| Crystal | System | Functional | Remark | Result |
|---|---|---|---|---|
| bare Ru(0001) | reaction Hf(NMe2)4 → C8H23HfN4* + H* (by C-H scission; Hf(NMe2)4 = tetrakis(dimethylamido)hafnium) at a full inhibitor layer of butylamine (bound by BuNH2 → C4H10N* + ½ H2; 2.5 per nm²), 1.57 nm² cell | optB88-vdW//r2SCAN+rVV10 | not checked against measurements | transition-state level, with the zero of energy at the separated reactants 0.07 eV; surface reaction barrier starting from the adsorbed state 1.29 eV; ΔE$_{TS}$, inhibited minus uninhibited surface, each at its best site 2.80 eV; ΔE$_{rxn}$ (separated reactants → adsorbed products) -0.41 eV |
| O-terminated TiN(111) with 1 ML O on the sites of the next N layer and H on 1/3 of the O atoms | reaction O-H* + RuO4 → O* and (RuO4·H)*, 0.93 nm² surface unit cell | optB88-vdW//r2SCAN+rVV10 | r2SCAN+rVV10 missed its lab check on barriers | transition-state level, with the zero of energy at the separated reactants -3.06 eV |
| NH$_{2}$/NH-terminated amorphous Si$_{3}$N$_{4}$ (4.3 NH$_{2}$/nm², 4.3 NH/nm²) | reaction [C2H3O2]* + WF6 → F* + [C2H3O2]WF5 at a full inhibitor layer of acetic acid (bound by AcOH + NH2* → C2H3O2* + NH3; 4.3 per nm²), less one molecule per cell,, 1.16 nm² surface unit cell | rev-vdW-DF2//r2SCAN+rVV10 | not checked against measurements; a higher saddle may lie on the way; an unconfirmed saddle; its edge-sharing tetrahedra may be unusually reactive; one patch of a glass that a learned potential made; the slab has a lower form | transition-state level, with the zero of energy at the separated reactants 1.05 eV; surface reaction barrier starting from the adsorbed state 1.53 eV |
| pristine Cu(111) | reaction Ru(EtCp)2 → Ru(EtCp)* + EtCp* (Ru(EtCp)2 = bis(ethylcyclopentadienyl)ruthenium) at a full inhibitor layer of butylphosphonic acid (bound by BuPO3H2 → PC4H10O3* + ½ H2; 5.4 per nm²), 1.48 nm² surface unit cell | rev-vdW-DF2//r2SCAN+rVV10 | not checked against measurements; a surface atom is drawn up, over an unknown barrier; from a constrained structure, not a true saddle | transition-state level, with the zero of energy at the separated reactants 4.06 eV; surface reaction barrier starting from the adsorbed state 4.58 eV; ΔE$_{TS}$, inhibited minus uninhibited surface, each at its best site 3.96 eV |
| pristine Mo(110) | reaction Mo(PhEt)2 → C16H19Mo* + H* (by C-H scission; Mo(PhEt)2 = bis(ethylbenzene)molybdenum) at a full inhibitor layer of ethanol (bound by EtOH → C2H5O* + ½ H2; 5.9 per nm²), less one molecule per cell,, 1.54 nm² surface unit cell | r2SCAN+rVV10 | not checked against measurements; an unconfirmed saddle; the inhibitors move aside, over an unknown barrier; the reference layer relaxed to a lower form | transition-state level, with the zero of energy at the separated reactants 0.25 eV; surface reaction barrier starting from the adsorbed state 1.05 eV; ΔE$_{TS}$, inhibited minus uninhibited surface, each at its best site 3.77 eV |
| methylated amorphous SiO$_{2}$ as a model for SiOCH, with 2.8 Si–CH$_{3}$ nm⁻² and 1.4 OH nm⁻² | reaction [C2H2O2]H* + RuO4 → [C2H2O2]ORuO2(OH)* at a full inhibitor layer of acetic acid (bound by AcOH + OH* → C2H3O2* + H2O; 0.7 per nm²), 1.45 nm² surface unit cell | r2SCAN+rVV10 | not checked against measurements; one patch of a glass that a learned potential made; the slab may have a lower form | transition-state level, with the zero of energy at the separated reactants 0.80 eV; surface reaction barrier starting from the adsorbed state 1.40 eV; ΔE$_{rxn}$ (separated reactants → adsorbed products) -0.85 eV |
| amorphous HfO$_{2}$ with 6.7×10¹⁴ OH/cm² | reaction O-[C3H9Si]* + HfCp2Me2 → O-Hf(C5H5)2Me* + [C3H9Si]Me (HfCp2Me2 = bis(cyclopentadienyl)dimethylhafnium) at a full inhibitor layer of (dimethylamino)trimethylsilane (bound by SiMe3(NMe2) + H* → SiC3H9* + C2H7N; 2.5 per nm²), less one molecule per cell,, 1.19 nm² surface unit cell | r2SCAN+rVV10 | not checked against measurements; a higher saddle may lie on the way; an unconfirmed saddle; one patch of a glass that a learned potential made | transition-state level, with the zero of energy at the separated reactants 2.24 eV; surface reaction barrier starting from the adsorbed state 3.29 eV |
| amorphous TiO2 with 4.1 OH per nm² | reaction O-H* + Ru(tmm)(CO)3 → O-Ru(CO)3(tmm·H)* (Ru(tmm)(CO)3 = tricarbonyl(trimethylenemethane)ruthenium) at a full inhibitor layer of aniline (bound by aniline + OH* → C6H6N* + H2O; 2.7 per nm²), 1.46 nm² cell | optB88-vdW//r2SCAN+rVV10 | not checked against measurements; an unconfirmed saddle; one patch of a glass that a learned potential made | transition-state level, with the zero of energy at the separated reactants 0.45 eV; surface reaction barrier starting from the adsorbed state 1.54 eV; ΔE$_{TS}$, inhibited minus uninhibited surface, each at its best site 0.35 eV |
| pristine Pt(111) | reaction Mo(cht)(CO)3 → Mo(cht)(CO)2* + CO* (Mo(cht)(CO)3 = tricarbonyl(cycloheptatriene)molybdenum), 1.07 nm² surface unit cell | optB88-vdW//r2SCAN+rVV10 | r2SCAN+rVV10 missed its lab check on barriers; its electronic state is in doubt | transition-state level, with the zero of energy at the separated reactants -2.86 eV |
| amorphous SiOCN network in which 11% of the atoms are hydrogen (simulation cell Si$_{40}$O$_{40}$N$_{18}$C$_{10}$H$_{14}$) | reaction Si-C + H2 → Si-H + H-C of one molecule with one Si-C bond, at one 1.98 Å bond picked for a low transition state, with the attacked Si bonded to 2 O, 1 N and 1 C, and the leaving C to 2 H and 2 Si at angles of 97°, 109° and 140° to the bond | r2SCAN on r2SCAN+rVV10 geometries | barely checked against measurements; the glass is a bond-switching model; other bonds change too; probably about 0.2 eV too low, to judge by coupled cluster on molecules | transition state energy E$_{TS}$ (referenced to the free gas and pristine glass) 1.77 eV; energy barrier relative to the most stable pre-reaction complex at the bond 1.79 eV |
| bare Co(0001) | reaction [C6H5N]H* + CoCp2 → [C6H5N]Co(C5H5)* + CpH (CoCp2 = bis(cyclopentadienyl)cobalt) at a full inhibitor layer of aniline (bound by aniline → C6H6N* + ½ H2; 2.0 per nm²), 1.47 nm² cell | r2SCAN+rVV10 | not checked against measurements; a spectator ligand has slipped on or left its metal | transition-state level, with the zero of energy at the separated reactants 0.92 eV; surface reaction barrier starting from the adsorbed state 1.65 eV; ΔE$_{rxn}$ (separated reactants → adsorbed products) 0.33 eV |
| glassy MgAl$_{2}$O$_{4}$ | reaction Mg-O + H2O → Mg-OH + H-O of one molecule with one Mg-O bond, one representative site: d(Mg–O) = 2.05 Å, attacked Mg neighbors 5 O, leaving O neighbors 3 Al + 1 Mg, ∠Mg–O–X = 96°, 111°, 114° from this bond | r2SCAN+rVV10 | barely checked against measurements; a learned potential made the glass; other bonds change too; probably about 0.2 eV too low, to judge by coupled cluster on molecules; the search is unsure in glasses with a metal; the attacked bond doesn't fully break | transition state energy E$_{TS}$ (referenced to the free gas and pristine glass) 0.75 eV |
| organosilicate glass (SiCOH) with 25% of the bridging O atoms replaced by CH$_{2}$ (Si$_{32}$C$_{16}$O$_{48}$H$_{32}$ supercell) | reaction Si-O + NH3 → Si-NH2 + H-O of one molecule with one Si-O bond, single 1.62 Å bond picked for low TS energy, attacked Si 4-fold coordinated by O, leaving O 2-fold coordinated by Si, bond angle at that O 162° | rev-vdW-DF2 on r2SCAN+rVV10 geometries | barely checked against measurements; the glass is a bond-switching model; probably about 0.2 eV too low, to judge by coupled cluster on molecules | transition state energy E$_{TS}$ (referenced to the free gas and pristine glass) 0.99 eV; energy barrier relative to the most stable pre-reaction complex at the bond 1.25 eV |
| pristine W(110) | reaction Mo(NtBu)2(NMe2)2 → Mo(NtBu)(NMe2)2* + NtBu* (Mo(NtBu)2(NMe2)2 = bis(tert-butylimido)bis(dimethylamido)molybdenum) at a full inhibitor layer of ethanol (bound by EtOH → C2H5O* + ½ H2; 6.7 per nm²), less one molecule per cell,, 1.48 nm² surface unit cell | rev-vdW-DF2//r2SCAN+rVV10 | not checked against measurements; from a constrained structure, not a true saddle; its electronic state is in doubt; the reference layer relaxed to a lower form | transition-state level, with the zero of energy at the separated reactants 5.47 eV; surface reaction barrier starting from the adsorbed state 6.16 eV; ΔE$_{TS}$, inhibited minus uninhibited surface, each at its best site 9.92 eV |
| amorphous Al$_{2}$O$_{3}$ with 7.2×10¹⁴ OH/cm² | reaction O-H* + Hf(NMe2)4 → O-Hf(NMe2)3* + HNMe2 (Hf(NMe2)4 = tetrakis(dimethylamido)hafnium) at a full inhibitor layer of acetic acid (bound by AcOH + OH* → C2H3O2* + H2O; 5.4 per nm²), 1.11 nm² surface unit cell | HSE06-D3(BJ)//r2SCAN+rVV10 | not checked against measurements; one patch of a glass that a learned potential made; the reference layer relaxed to a lower form; the slab has a lower form | transition-state level, with the zero of energy at the separated reactants 1.31 eV; surface reaction barrier starting from the adsorbed state 2.22 eV |
| amorphous SiBCN network in which 8% of the atoms are hydrogen (simulation cell Si$_{28}$B$_{24}$N$_{54}$C$_{8}$H$_{10}$) | reaction B-N + H2O → B-OH + H-N of one molecule with one B-N bond, at one 1.44 Å bond picked for a low product, with the attacked B bonded to 2 N and 1 C, and the leaving N to 1 H and 2 B at angles of 104° and 114° to the bond | r2SCAN+rVV10 | barely checked against measurements; the glass is a bond-switching model; this glass's gap and easiest reactions may be those of defects; probably about 0.2 eV too low, to judge by coupled cluster on molecules | transition state energy E$_{TS}$ (referenced to the free gas and pristine glass) 1.13 eV; energy barrier relative to the most stable pre-reaction complex at the bond 1.37 eV |
| amorphous ZrSiO4 | reaction Zr-O + H2O → Zr-OH + H-O of one molecule with one Zr-O bond, at one 1.99 Å bond picked as typical, with the attacked Zr bonded to 8 O, and the leaving O to 1 Si and 1 Zr at an angle of 160° to the bond | r2SCAN on r2SCAN+rVV10 geometries | barely checked against measurements; a learned potential made the glass; other bonds change too; probably about 0.2 eV too low, to judge by coupled cluster on molecules; the search is unsure in glasses with a metal; the attacked bond doesn't fully break; a higher saddle may lie on the way | transition state energy E$_{TS}$ (referenced to the free gas and pristine glass) 1.77 eV |
| amorphous Ta$_{2}$O$_{5}$ with 4.7×10¹⁴ OH/cm² | reaction O-H* + Hf(NMe2)4 → O-Hf(NMe2)3* + HNMe2 (Hf(NMe2)4 = tetrakis(dimethylamido)hafnium) at a full inhibitor layer of aniline (bound by aniline + OH* → C6H6N* + H2O; 3.9 per nm²), less one molecule per cell,, 1.27 nm² surface unit cell | rev-vdW-DF2//r2SCAN+rVV10 | not checked against measurements; from a constrained structure, not a true saddle; one patch of a glass that a learned potential made; the slab has a lower form; the top may be a constrained point on the way into the layer | transition-state level, with the zero of energy at the separated reactants -0.57 eV |
| clean C54-TiSi$_{2}$(001) surface | reaction Mo(NtBu)2(NMe2)2 → Mo(NtBu)(NMe2)2* + NtBu* (Mo(NtBu)2(NMe2)2 = bis(tert-butylimido)bis(dimethylamido)molybdenum), 1.57 nm² surface unit cell | RPBE//r2SCAN+rVV10 | r2SCAN+rVV10 missed its lab check on barriers; a lower path may exist; other bonds change too; the slab has a lower form | transition-state level, with the zero of energy at the separated reactants 0.23 eV |
| amorphous MoO3 with 4.1 OH per nm² (a model of molybdenum's native oxide) | reaction O-H* + MoCl5 → O-MoCl4* + HCl at a full inhibitor layer of ethanol (bound by EtOH + OH* → C2H5O* + H2O; 3.4 per nm²), 1.46 nm² cell | HSE06-D3(BJ)//r2SCAN+rVV10 | not checked against measurements; from a constrained structure, not a true saddle; one patch of a glass that a learned potential made; the products lie above the transition state | transition-state level, with the zero of energy at the separated reactants -0.38 eV; ΔE$_{TS}$, inhibited minus uninhibited surface, each at its best site -0.26 eV |
| H-passivated Si(100)-2×1 with each dimer atom bonded to one H | reaction Ru(PhEt)(Et-chd) → Ru(PhEt)* + Et-chd (Ru(PhEt)(Et-chd) = (1-ethyl-1,4-cyclohexadiene)(ethylbenzene)ruthenium), 1.18 nm² surface unit cell | ωB97M-V//r2SCAN+rVV10 | r2SCAN+rVV10 missed its lab check on barriers; a lower path may exist; from a constrained structure, not a true saddle | transition-state level, with the zero of energy at the separated reactants -0.11 eV |
| wurtzite CoO(0001) with 5.7 bridging OH per nm² (a model of native cobalt oxide) | reaction HfCl4 → HfCl3* + Cl* at a full inhibitor layer of aniline (bound by aniline + OH* → C6H6N* + H2O; 3.6 per nm²), less one molecule per cell,, 1.40 nm² surface unit cell | rev-vdW-DF2//r2SCAN+rVV10 | not checked against measurements; this method nearly closes the oxide's gap | transition-state level, with the zero of energy at the separated reactants -2.22 eV; surface reaction barrier starting from the adsorbed state 0.14 eV; ΔE$_{TS}$, inhibited minus uninhibited surface, each at its best site 0.12 eV; ΔE$_{rxn}$ (separated reactants → adsorbed products) -2.34 eV |
| 4H-SiC(0001) with all other sites capped by H | reaction C3H8(g) → CH(CH3)2* + H* (dissociative adsorption) at two neighbouring top atoms (bare Si and bare Si), surface cell area 0.98 nm² | HSE06-D3(BJ)//r2SCAN+rVV10 | r2SCAN+rVV10 missed its lab check on barriers; a higher saddle may lie on the way; a spin crossing wasn't calculated; its electronic state is in doubt | ΔE‡ measured from the infinitely separated reactants 0.41 eV |
| a-SiCN:H with 39 at.% H (modeled as Si$_{36}$N$_{22}$C$_{28}$H$_{54}$) | reaction Si-CH3 + CH3OH → Si-OCH3 + CH4 of one molecule with one Si-CH3 bond, mean of representative bonds, n = 3 | PBE0-D3(BJ) on r2SCAN+rVV10 geometries | barely checked against measurements; the glass is a bond-switching model; probably about 0.2 eV too low, to judge by coupled cluster on molecules | transition state energy E$_{TS}$ (referenced to the free gas and pristine glass) 1.93 eV; energy barrier relative to the most stable pre-reaction complex at the bond 2.53 eV |